We ran RPA@r²SCAN on PTe (space group I4/mmm) (remark: doubtful: it includes the strain energy of another functional's geometry) and found that its energy of formation is 0.32 eV/atom.
When ReAlPb (space group P4/nmm) is calculated with LAK (remark: doubtful: it includes the strain energy of another functional's geometry), the energy of formation is 0.24 eV/atom.
When CdHgSeTe (space group P-6m2) is calculated with LDA (remark: doubtful: it includes the strain energy of another functional's geometry), the energy of formation is -0.18 eV/atom.
We ran LDA on Ca4La3YZn4 (space group Cm) (remark: doubtful: it includes the strain energy of another functional's geometry) and found that its energy of formation is -0.13 eV/atom.
We ran r2SCAN on LaYCu2 (space group P4/mmm) and found that its energy of formation is -0.17 eV/atom.
We ran PBEsol on AuNiS2 (space group R-3m) and found that its energy of formation is -0.29 eV/atom.
We ran PBEsol on Ga5N2P3 (space group Imm2) and found that its energy of formation is -0.31 eV/atom.
When YPd2Si2 (space group I4/mmm) is calculated with r2SCAN (remark: doubtful: it includes the strain energy of another functional's geometry), the energy of formation is -0.98 eV/atom.
We ran r2SCAN on HfZrSnTe6 (space group P3m1) (remark: doubtful: it includes the strain energy of another functional's geometry) and found that its energy of formation is -0.73 eV/atom.
We ran r2SCAN on Cd4SeS2Te (space group Pm) and found that its energy of formation is -0.72 eV/atom.
We ran r2SCAN on W5MoN6 (space group P-62m) and found that its energy of formation is -0.21 eV/atom.
When Cs2K3LiF6 (space group C2) is calculated with BLYP (remark: doubtful: it includes the strain energy of another functional's geometry), the energy of formation is -2.76 eV/atom.
When WRe3S6Te2 (space group P3m1) is calculated with rVV10, the energy of formation is -0.27 eV/atom.
When Rb2PdF6 (space group P-3m1) is calculated with vdW-DF2, the energy of formation is -2.40 eV/atom.
We ran SCAN+rVV10 on RhPt3 (space group P4/mmm) and found that its energy of formation is -0.04 eV/atom.
We ran PBEsol+D3(BJ) on KSr2Ca3 (space group P4/mmm) and found that its energy of formation is 0.07 eV/atom.